According to r2SCAN on HSE06 geometries, Bi replacing Si (Bi(Si)) in β-N4Si3 (charge 0, spin 1/2, about Cs symmetry, nucleus: Si with 4 N at 1.71 to 1.73 Å, 4.22 Å from the atom with the most spin, mean of 2 alike) (remark: this charge is never the stable one; the isotropic part lacks core polarization) has an A_iso(²⁹Si) of -6.89 MHz and an axial component b of the ²⁹Si hyperfine tensor (A∥ = a + 2b) of -0.48 MHz.

At the HSE level, the Al-Zr pair (Al(Si)–Zr(Si)) in alpha-quartz O2Si (charge 0, spin 1/2, about C1 symmetry, nucleus: Si with 4 O at 1.60 to 1.62 Å, 5.45 Å from the atom with the most spin) (remark: HSE06, which gave the structure, may spread the hole too far; the isotropic part lacks core polarization) shows an A_iso(²⁹Si) of 0.61 MHz and an axial component b of the ²⁹Si hyperfine tensor (A∥ = a + 2b) of -0.21 MHz.

According to DD-PBE0 on HSE06 geometries, the Cl-Ti pair (Cl(C)–Ti(Si)) in 4H-CSi (4H polytype, charge +2, spin 1/2, on the quasi-cubic site of C and the quasi-cubic site of Si, about Cs symmetry, nucleus: Si with 3 C at 1.82 to 1.83 Å and 1 Cl at 2.28 Å, 3.9 Å from the atom with the most spin, mean of 2 alike) (remark: the isotropic part lacks core polarization) has an A_iso(²⁹Si) of -10.4 MHz and an axial component b of the ²⁹Si hyperfine tensor (A∥ = a + 2b) of -1.21 MHz.

At the DD-PBE0 on HSE06 geometries level, the Sn-Cu pair (Sn(Si)–Cu(i)) in diamond cubic Si (Fd-3m) (charge 0, spin 1/2, about C2v symmetry, nucleus: Si with 4 Si at 2.36 to 2.39 Å and 1 Cu at 2.44 Å, 2.44 Å from the atom with the most spin, mean of 2 alike) (remark: probably depends on the cell's size; the isotropic part lacks core polarization) shows an A_iso(²⁹Si) of -25.7 MHz and an axial component b of the ²⁹Si hyperfine tensor (A∥ = a + 2b) of 0.26 MHz.

At the r2SCAN on HSE06 geometries level, La on Hf's site next to interstitial H in HfSiO4 (I41/amd) (charge +1, spin 1/2, about C1 symmetry, nucleus: Si with 4 O at 1.60 to 1.65 Å, 1.65 Å from the atom with the most spin) (remark: the defect's images may have set the spin's place; the isotropic part lacks core polarization) shows an A_iso(²⁹Si) of 23.8 MHz and an axial component b of the ²⁹Si hyperfine tensor (A∥ = a + 2b) of -0.74 MHz.

According to DD-PBE0 on HSE06 geometries, Y replacing Si (Y(Si)) in zinc blende Si0.5Ge0.5 (an ordered alloy, charge 0, spin 1/2, about Cs symmetry, nucleus: Si with 4 Ge at 2.37 to 2.42 Å, 2.37 Å from the atom with the most spin, mean of 2 alike) (remark: sensitive to the k-mesh; the isotropic part lacks core polarization) has an A_iso(²⁹Si) of -23.0 MHz and an axial component b of the ²⁹Si hyperfine tensor (A∥ = a + 2b) of -2.26 MHz.

According to PBEsol on HSE06 geometries, Al on Si's site next to Al on Si's site in Si2N2O (Cmc21) (charge 0, spin 1, about C1 symmetry, nucleus: Si with 1 O at 1.61 Å and 3 N at 1.67 to 1.77 Å, 3.38 Å from the atom with the most spin) (remark: the isotropic part lacks core polarization) has an A_iso(²⁹Si) of 9.62 MHz and an axial component b of the ²⁹Si hyperfine tensor (A∥ = a + 2b) of 0.14 MHz.

According to r2SCAN on HSE06 geometries, the Si-Zn pair (Si(As)–Zn(Ga)) in zinc blende AsGa (F-43m) (charge -1, spin 1/2, about C3v symmetry, nucleus: Si with 3 Ga at 2.38 Å and 1 Zn at 2.55 Å, part of the defect and with the most spin) (remark: the isotropic part lacks core polarization) has an A_iso(²⁹Si) of -58.5 MHz and an axial component b of the ²⁹Si hyperfine tensor (A∥ = a + 2b) of -43.6 MHz.